DFT results

zinc-blende boron phosphide, zirconium substitutional on boron, under the most favourable growth conditions for the dopant, Δμ_Zr = -2.99 eV and Δμ_B = -0.83 eV relative to the elemental phases by r²SCAN with HSE06 band edges (remark: not converged with the cell's size; not checked against measurements) → E$_{form}$ at the VBM (q = +1) 5.80 eV, E$_{form}$ at the VBM (q = 0) 7.52 eV, E$_{form}$ at the VBM (q = -1) 9.69 eV, formation energy for E$_F$ in the middle of the band gap 6.78 eV
2H-molybdenum diselenide in P6$_3$/mmc, magnesium substitutional on molybdenum, under the most favourable growth conditions for the dopant, Δμ_Mg = -2.88 eV and Δμ_Mo = -2.13 eV relative to the elemental phases by r²SCAN+rVV10 with HSE06 band edges (remark: not checked against measurements) → E$_{form}$ at the VBM (q = 0) 3.54 eV, E$_{form}$ at the VBM (q = -1) 3.89 eV, E$_{form}$ at the VBM (q = -2) 4.88 eV, formation energy for E$_F$ in the middle of the band gap 3.19 eV
GaAs (gallium arsenide), iridium substitutional on gallium, under the most favourable growth conditions for the dopant, Δμ_Ir = -0.69 eV and Δμ_Ga = -0.42 eV relative to the elemental phases by r²SCAN with HSE06 band edges (remark: not checked against measurements) → E$_{form}$ at the VBM (q = +2) 1.97 eV, E$_{form}$ at the VBM (q = +1) 2.06 eV, E$_{form}$ at the VBM (q = 0) 2.61 eV, E$_{form}$ at the VBM (q = -1) 3.60 eV, E$_{form}$ at the VBM (q = -2) 5.02 eV, E$_{form}$ at the VBM (q = -3) 6.98 eV
InAs (indium arsenide), nickel substitutional on indium, under the most favourable growth conditions for the dopant, Δμ_Ni = -0.37 eV and Δμ_In = -0.46 eV relative to the elemental phases by r²SCAN+rVV10 with HSE06 band edges (remark: the defect may not keep this charge in a larger cell; not checked against measurements) → E$_{form}$ at the VBM (q = +1) 2.07 eV, E$_{form}$ at the VBM (q = -2) 3.20 eV